Calculated properties

- BiRuO$_{5}$ (Cc): r2SCAN+rVV10 total magnetic moment per atom 0.00 Bohr magnetons per atom
- YHfGe2N5 (C2/m): r2SCAN total magnetic moment per atom 0.00 Bohr magnetons per atom
- ScMnAl (P4/nmm): r2SCAN+rVV10 total magnetic moment per atom 0.00 Bohr magnetons per atom
- FeSeF$_{7}$ (C2/c): r2SCAN+U+rVV10 total magnetic moment per atom 0.00 Bohr magnetons per atom
- FeCo$_{4}$Ga$_{3}$ (P4/mmm): r2SCAN total magnetic moment per atom 0.00 Bohr magnetons per atom
- antiperovskite Sr$_{3}$BiN: r2SCAN total magnetic moment per atom 0.00 Bohr magnetons per atom
- In$_{2}$B (Cmcm): r2SCAN total magnetic moment per atom 0.00 Bohr magnetons per atom
- CaLa2Te4 (I-42d): r2SCAN total magnetic moment per atom 0.00 Bohr magnetons per atom